Benchmark for cubic HfP2O7 (Pa-3)

Density. Measurements give 4.278 g/cm³ (X-ray). Calculations give 3.91 g/cm³ with r2SCAN.